{"compound": "AgNiPd3Se4", "space_group": "#4", "method": "DFT (r2SCAN)", "magnetic moment [μ_B/atom]": 0.00}